DFT results

Crystal  System  Method  Remark  Result
ALD surface step NH3* + F* → NH2* + HF* on Mo(110) with 7.1 nm⁻² of preadsorbed F  in-plane cell area 1.12 nm²  r2SCAN+rVV10//rev-vdW-DF2  the same calculation in rev-vdW-DF2 missed its lab check on clean surfaces' barriers; the layer rearranges into a higher form than its reference, and a lower one may exist; an adsorbed state may be short-lived  reverse activation barrier from the separately adsorbed products 0.16 eV
reaction Ni(PF3)4* → Ni(PF3)3* + PF3* on Al/Ni-terminated NiAl(110) precovered with 4.9 Al(CH3) per nm²  in-plane cell area 1.64 nm²  RPBE//rev-vdW-DF2  only an estimate, as no saddle converged  reverse activation barrier from the separately adsorbed products 0.82 eV
the reaction Ru(PF3)5* → Ru(PF3)4* + PF3* on Ru(0001) precovered with 3.8 N per nm²  1.59 nm² cell  RPBE//rev-vdW-DF2  an adsorbed state may be short-lived; the barrier may be too high, as the path starts above the reactants' lowest state; further bonds break past the saddle  reverse activation barrier from the separately adsorbed products 2.96 eV
the reaction SiCl* → Cl* + Si* on Si-terminated tetragonal MoSi2(112) precovered with 4.8 Si per nm²  1.24 nm² cell  rev-vdW-DF2  this method missed its lab check on clean surfaces' barriers; an adsorbed state may be short-lived; the barrier may be far too high, as the path may not begin at the reactant's lowest pose; the surface itself rearranges; a lower path, on which other bonds change too, may exist  reverse activation barrier from the separately adsorbed products 1.13 eV
the reaction SiH4* → SiH3* + H* on Rh(111) precovered with 1.3 acac per nm²  1.57 nm² cell, acac: acetylacetonate  optB88-vdW//rev-vdW-DF2  the same calculation in rev-vdW-DF2 missed its lab check on clean surfaces' barriers; a bond is so stretched that an adsorbate may be little more than its pieces; an adsorbed state may be short-lived; the path may rise further; only an estimate, as no saddle converged; further bonds break past the saddle  reverse activation barrier from the separately adsorbed products 2.19 eV
*H2O → *OH + *H on Ir(111) predosed with oxygen to 9.7 atoms nm⁻²  in-plane cell area 1.03 nm²  RPBE//rev-vdW-DF2  the layer rearranges into a higher form than its reference, and a lower one may exist; the search may have missed a lower arrangement of the layer  reverse activation barrier from the separately adsorbed products 0.29 eV; ETS relative to the gas-phase reactant 1.55 eV; transition-state destabilization relative to the clean surface, both energies referenced to the gas (positive = less stable) 0.76 eV
elementary step H2O* → OH* + H* on the Al termination of RuAl(100) at 20.5 nm⁻² O precoverage  in-plane cell area 1.07 nm²  rev-vdW-DF2  this method missed its lab check on clean surfaces' barriers; the surface itself rearranges; an adsorbed state may be short-lived; the layer rearranges into a higher form than its reference, and a lower one may exist; the layer has a lower arrangement that the search missed; the barrier may be too high, as the path starts above the reactants' lowest state; may include a further rebuilding of the surface  reverse activation barrier from the separately adsorbed products 4.07 eV
reaction Sc(cyclo[C(CH2)CHCHCHCH])* → Sc* + cyclo[C(CH2)CHCHCHCH]* on Al/Sc-terminated Al3Sc(111) precovered with 12.1 N per nm²  in-plane cell area 1.16 nm²  rev-vdW-DF2  this method missed its lab check on clean surfaces' barriers; the surface itself rearranges; the layer rearranges into a higher form than its reference, and a lower one may exist; the layer rearranges into a lower form than its reference; the layer has a lower arrangement that the search missed; counts from the reactant's rearranged layer; the top may be too high, as its layer is in a higher form than the reactant's; may include a further rebuilding of the surface  reverse activation barrier from the separately adsorbed products 2.78 eV
reaction AlH(CH3)2* → Al(CH3)2* + H* on Al-terminated θ-CuAl2(001) precovered with 2.2 acac per nm²  1.83 nm² cell, acac: acetylacetonate  r2SCAN+rVV10//rev-vdW-DF2  the same calculation in rev-vdW-DF2 missed its lab check on clean surfaces' barriers; the surface itself rearranges; the layer has a lower arrangement that the search missed; counts from the reactant's rearranged layer  reverse activation barrier from the separately adsorbed products 0.46 eV
reaction SiH4* → SiH3* + H* on Ni-terminated δ-Ni2Si(100) (axes b < a < c) precovered with 1.9 (EtCp) per nm²  in-plane cell area 1.57 nm²  RPBE//rev-vdW-DF2  the top lies below the separated reactants or products  reverse activation barrier from the separately adsorbed products -0.36 eV; ETS relative to the gas-phase reactant -0.48 eV
reaction Co(cyclo[CCHCHCHCH])* → Co* + cyclo[CCHCHCHCH]* on Co/Si-terminated CoSi(100) precovered with 15.4 Si per nm²  in-plane cell area 1.17 nm²  rev-vdW-DF2  this method missed its lab check on clean surfaces' barriers; the surface itself rearranges; the layer rearranges into a higher form than its reference, and a lower one may exist; the barrier may be too high, as the path starts above the reactants' lowest state; the saddle has no imaginary mode on a rigid slab  reverse activation barrier from the separately adsorbed products 2.34 eV
reaction Ti(cyclo[CCHCHCHCH])* → Ti* + cyclo[CCHCHCHCH]* on Si-terminated C54-TiSi2(111) precovered with 2.2 Ti(Cp) per nm²  in-plane cell area 1.82 nm²  r2SCAN+rVV10//rev-vdW-DF2  the same calculation in rev-vdW-DF2 missed its lab check on clean surfaces' barriers; the program warned about an electronic state; only an estimate, as no saddle converged  reverse activation barrier from the separately adsorbed products 0.27 eV
reaction SiH3Cl* → SiH2Cl* + H* on Si-terminated CoSi2(111) precovered with 5.4 SiCl per nm²  in-plane cell area 1.12 nm²  RPBE//rev-vdW-DF2  DFT didn't follow the whole path  reverse activation barrier from the separately adsorbed products 1.13 eV